Calculations on NaVO₂F₂ (P2₁) with r2SCAN yield a refractive indices for light polarised (at θ = 73° from z and φ = 180° from x) of 1.559, a refractive indices for light polarised (at θ = 17° from z and φ = 0° from x) of 1.671 and a refractive indices for light polarised (along b) of 2.083.